Calculated properties

r²SCAN gives MoN2 [P63/mmc] a ΔEf of -0.41 eV per atom.
r2SCAN+rVV10 gives a (100)-oriented Rb₂AuBi surface [Cmcm, No. 63] an ionisation energy of 1.83 eV.
r2SCAN+rVV10 gives Cs₂Pb₂O₃ [I2₁3, No. 199] a ΔEf of -1.43 eV per atom.
HSE predicts that MgBeB₄C₄ [Cm, No. 8] has a calculated smallest direct band-gap energy Eg,dir of 1.85 eV.
r²SCAN gives a (010)-oriented Ti₂NbV surface [Imm2, No. 44] a work function Φ of 3.44 eV.
r2SCAN+U gives Y₂NiSiO₆ [P1̄, No. 2] a ρ of 4.59 g/cm^3 and a decomposition energy ΔEd (compound minus competing phases) of 87 meV/atom.
r²SCAN gives a (100)-oriented Fe₆AlGe surface [P4/mmm, No. 123] a surface energy γ of 2.22 J/m2.
r²SCAN gives Fe₃Ni [Pm3̄n, No. 223] a magnetic moment of 2.29 μ_B/atom.
r²SCAN predicts that Mn₆IrAl [Amm2, No. 38] has a cell volume per atom of 14.2 Å³ per atom.
r2SCAN+rVV10 gives MnSb₂Se₅ [P3, No. 143] a ρ of 5.37 g/cm^3, a decomposition energy ΔEd (compound minus competing phases) of 37 meV/atom, a cohesive energy of 3.22 eV per atom and an electronic density of states at the Fermi level N(EF) of 0.08 per eV per atom.
r²SCAN predicts that CaCrO₃ [Pnma, No. 62] has a bulk elastic modulus of 196 GPa. As measured, it has a bulk modulus of 189 GPa (perovskite, 298 K, high-pressure x-ray diffraction).
r2SCAN+rVV10 predicts that a (100)-oriented β-sodium aluminate surface has a surface energy γ of 1.52 J/m2.